Formula	Case	Theory	Remark	Minimum bond distance r_min(Ni–Si) [Å]	Longest Ni–Si bond length [Å]	Ni(surface)-I(adsorbate) bond distance [Å]	Ni(surface)-Ti(adsorbate) bond distance [Å]
pristine NiSi(010) in the Pnma setting with b as the smallest lattice parameter	surface Ni atom (bonded to 4 Si, and to I and Ti of the adsorbate; 0.2 Å above the adsorbate-free surface's top heavy atom) beside reacted TiI4 (split into I2Ti (on Ni and Si), I (on Si) and I (on Ni)), adsorbed at a surface density of 0.89 × 10¹⁴ per cm²	r2SCAN+rVV10	the thin slab distorts; the surface is metastable, as it has a lower form; other products may be lower	2.28	2.38	2.64	2.77